When the gas-phase protolysis NbCp(CO)4 + HI → NbI(CO)4 + CpH is calculated with ωB97X-D3(BJ), the Nb–I internuclear separation for the new bond in the first-listed product is 2.64 angstrom, the MBO(Nb–I) for the new bond in the first product is 1.04, the first product's Hirshfeld charge on niobium is 0.36 e, the length of the newly formed H–C bond in the second product is 1.11 angstrom and the second-product Mayer bond order for the newly created H–C bond is 0.92. When a single nickel adatom on titanium (0001) subjected to 3% in-plane biaxial compression is calculated with DFT-PBEsol (remark: the program warned about an electronic state; the clean slab's structure differs between functionals), the shortest adatom–Ti bond length at the saddle point of the hop with the lowest activation energy is 2.25 angstrom, the height above the topmost atom of the clean surface at the saddle point of the lowest-barrier hop is 1.30 angstrom and the absolute Hirshfeld spin moment of the adatom at the saddle point of the easiest hop is 0.00 Bohr magnetons. We ran rev-vdW-DF2 on an ordered monolayer of the carboxylic acid C13H10O2 (R-COOH → RCOO* + ½ H2, R = biphenyl-4-yl) on bare Ir(111) substrate (molecular coverage 4.49 nm⁻², 2 per periodic cell) (remark: not checked against measurements) and found that its bare-substrate work function is 5.79 eV. When a substitutional rhenium dopant (Re_Ge) in diamond-cubic germanium (charge state -1) is calculated with PBEsol (partly with r²SCAN force constants) + T-matrix (remark: not checked against measurements; the host's gap nearly or wholly closes in this functional), the lowest resonant phonon-scattering frequency, sharp or broad, from the scattering phase shifts is 1.9 THz. When COOH adsorbed on Ru(10-15) precovered with 1.2 dmpd per nm² (1.69 nm² cell, dmpd: 2,4-dimethylpentadienyl) is calculated with rev-vdW-DF2 (remark: this method missed its lab check on clean surfaces), the ΔE_form with H2O, CH4 and H2 gases as the energy reference is 0.82 eV. When interstitial C paired with Mg substituting for Mo in molybdenum (Mo) (Im-3m) (2.24 Å pair in a 108-site cell, 4 host atoms common to both first shells, C–Mo coordination number 5) is calculated with RPBE on rescaled r²SCAN geometries (remark: not checked against measurements; the interaction reaches far, so further shells and periodic images may matter), the Eb (positive if bound) is 0.119 eV. When an antiparallel bilayer of GaSe-type InS sliding from AbbA BaaB to AbbA CbbC stacking (stacking notation starts at the bottom, capitals mark anions) is calculated with r²SCAN+rVV10 (remark: not checked against measurements), the interlayer binding energy (in AbbA BaaB stacking) is 15.19 meV/Å², the sliding barrier per unit cell out of AbbA BaaB stacking is 21.17 meV per unit cell, the sliding barrier per area (out of AbbA BaaB stacking) is 1.644 meV/Å², the energy barrier for layer sliding from AbbA CbbC stacking is 16.27 meV per unit cell and the peak interlayer shear stress (out of AbbA BaaB stacking) is 343 MPa. We ran rev-vdW-DF2 on Al(CH3)2Cl adsorbed on Al-terminated θ-CuAl2(001) precovered with 3.8 (Cp) per nm² (1.83 nm² cell) (remark: this method missed its lab check on clean surfaces; the surface itself rearranges; an adsorbed state may be short-lived; the search may have missed a lower arrangement of the layer; the clean surface's cell may differ in width; it binds differently on the clean surface) and found that its E_ads − E_ads(clean surface), positive if weaker is 0.44 eV.